DFT (PBE) gives GeSi$_{3}$Ti$_{3}$Zr (Pm) (-1.5% biaxial strain in the (001) plane) a calculated band gap of 0.00 eV.

DFT (r2SCAN) predicts that LaLuO$_{6}$Y$_{2}$ (Pm) (-3% uniaxial strain along [010], other dimensions held) (remark: doubtful) has a mean electron effective mass of 1.17 electron masses.

DFT-LDA predicts that CdZnSe2 (P3m1) has a volume of 24.2 Å³ per atom.

PET-OMat-S (machine-learned potential) predicts that GeSi5 (P3m1) has a bulk modulus of 82 GPa.

rev-vdW-DF2 predicts that MoSSe$_{3}$W (P3m1) (+3% shear strain between [1-100] and [11-20]) (remark: doubtful) has a mean electron effective mass of 0.55 electron masses.

HSE06@PBE gives MoO$_{12}$W$_{3}$ (I4mm) a calculated band gap of 1.99 eV.

DFT (PBE) predicts that Mn<sub>2</sub>CoAgSb<sub>2</sub> (R3m) (at the lattice parameters of Mn<sub>2</sub>CoCuSb<sub>2</sub>) has a density of states within about 0.2 eV of the Fermi level of 0.257 states/eV per atom, a spin polarisation near the Fermi level of 98.24 % and a largest spin moment on one atom of 3.623 μB.

DFT (PBEsol) gives AlCo (P2$_{1}$3) (+3% biaxial strain in the (111) plane) (remark: doubtful) an energy relative to the unstrained cell of 18.89 meV/atom.